otherwise H-covered Si(001)-2×1, reaction SiH2Cl* + H* → SiH2* + HCl(g) (elimination from an adsorbed fragment; the group's Cl leaves with the other site's H) at the two atoms of one dimer (Ge-SiH2Cl and Ge-H), 2.36 nm² cell | RPBE//r2SCAN+rVV10 (remark: not checked against measurements; a lower path may exist; the path's product lies well above the lowest) | energy barrier of the reverse surface reaction, from adsorbed products: 0.19 eV
near-interface Ge dangling bond with two Si and one Ge back-bonds at SiO$_2$ on strain-relaxed Si$_{0.5}$Ge$_{0.5}$(001), 0.9 Å into the Si0.5Ge0.5 from interface 1, total charge 0, reaction: Ge• + H2O → Ge-OH + H | HISS (remark: one path at one site in one model; the released atom ends up bonded, not free; the products have a lower arrangement; not checked against measurements) | back-reaction barrier, E$_b$,rev: 0.52 eV | ΔE$_{rxn}$: 0.71 eV
Cl-covered Si(001)-2×1 with rebonded SB steps, reaction Si2H6(g) + Cl* → SiH3* + SiH3Cl(g) (exchange with a surface group; the two bonds swap partners) at a surface Si atom that is rebonded to a step, 4.73 nm² cell | HSE06-D3(BJ)//r2SCAN+rVV10 with a CCSD(T) cluster correction (remark: not checked against measurements; other bonds change too; the product isn't quite the equation's) | energy barrier of the reverse surface reaction, from adsorbed products: 0.73 eV
Si DB with Si_2O backbonding near the interface of HfO$_2$/SiO$_2$/Si(001), 0.5 Å into the Si from interface 4, the lower (001) face of Si against SiO2, total charge +1, reaction: Si-F → bare Si + F in a nearby bond | r2SCAN (remark: one path at one site in one model; not checked against measurements) | back-reaction barrier, E$_b$,rev: 0.95 eV
otherwise Cl-terminated Ge(001)-(2×1), reaction BH3(g) → BH2* + H* (dissociative adsorption) at the two atoms of one dimer (bare Ge and bare Ge), 2.56 nm² cell | RPBE//r2SCAN+rVV10 (remark: r2SCAN+rVV10 missed its lab check on barriers; other bonds change too) | reverse barrier height E$_b$,rev: 0.34 eV
a Ge dangling bond (backed by three Ge) near the interface of GeO2 on Ge(001), 0.9 Å into the Ge from interface 1, total charge 0, reaction: Ge• + H2 → Ge-H + H | RPBE (remark: one path at one site in one model; the end is hardly a minimum; not checked against measurements) | back-reaction barrier, E$_b$,rev: 0.02 eV | ΔE$_{rxn}$: 1.70 eV
O vacancy near the interface of SiO$_2$ deposited on the polar faces of Al$_{0.25}$Ga$_{0.75}$N, 1.0 Å into the amorphous SiO2 from interface 1, the metal face, (0001), of Al0.25Ga0.75N against SiO2, total charge 0, reaction: the O vacancy + H2 → 2 H on its cations | HISS (remark: one path at one site in one model; not checked against measurements) | back-reaction barrier, E$_b$,rev: 1.57 eV
bare GaN(10-10), etch step COF2(g) → COF (on 1 Ga and 1 N) + F (on 1 Ga) (COF2 breaking its C-F bond), 0.99 nm² cell | r2SCAN+rVV10 (remark: not checked against measurements; a barrierless path may exist; the path starts from an adduct; the saddle covers only a later part of the step; the saddle covers only part of the step) | back-reaction barrier: 1.96 eV
low-cristobalite SiO$_2$(101) with 4.9 single silanol groups per square nanometre, reaction O-H* + HfCp(NMe2)3 → O-Hf(NMe2)3* + CpH (first ligand exchange), 1.63 nm² cell | ωB97M-V//r2SCAN+rVV10 (remark: r2SCAN+rVV10 missed its lab check on barriers; a higher saddle may lie on the way; other bonds change too) | energy barrier of the reverse surface reaction, from adsorbed products: 1.41 eV
a regular Si-O bond near the interface of HfO2/SiO2 on Si0.75Ge0.25(001) strained to Si, 0.5 Å into the amorphous SiO2 from interface 1, the upper (001) face of Si0.75Ge0.25 against SiO2, total charge 0, reaction: Si-O + H2O → Si-OH + H-O | r2SCAN+rVV10 (remark: one path at one site in one model; the end differs between HSE06 and r2SCAN; not checked against measurements) | back-reaction barrier, E$_b$,rev: 0.69 eV | ΔE$_{rxn}$: 2.01 eV
fluorinated α-Al2O3(1-102), with 8.2 terminal F and 8.2 bridging F per nm², etch step *AlF3 + HCl(g) → *AlF3-Cl + H (on 1 O) (HCl splitting its H-Cl bond), 1.22 nm² cell | rev-vdW-DF2//r2SCAN+rVV10 (remark: not checked against measurements; a higher saddle may lie on the way; a lower path may exist; a surface atom is also pulled from its site; other bonds change too; the product isn't quite the equation's; the saddle covers only a later part of the step; the saddle covers only part of the step; the surface is metastable, as it has a lower form) | back-reaction barrier: 2.97 eV
vacant O site near the boundary between non-crystalline SiO$_2$ and non-crystalline InGaZnO$_4$ (model 2), 0.5 Å into the amorphous InGaZnO4 from interface 1, total charge +2, reaction: H in the O vacancy + H on a nearby anion → the vacancy + H2 | HSE06 (remark: one path at one site in one model; an end point may not be fully relaxed; not checked against measurements) | back-reaction barrier, E$_b$,rev: 0.77 eV